We ran scalar-relativistic r²SCAN on a neutral Ga atom interacting with a neutral Au atom in vacuum (most stable electronic state found, E = 0 for the dissociated atoms) (remark: not checked against measurements) and found that its interaction energy at a separation of 1.4 Å is 28.92 eV, its interaction energy at a separation of 1.5 Å is 16.89 eV, its interaction energy at a separation of 1.6 Å is 9.162 eV, its interaction energy at a separation of 1.8 Å is 1.039 eV, its interaction energy at a separation of 2 Å is -2.169 eV and its interaction energy at a separation of 2.2 Å is -3.266 eV.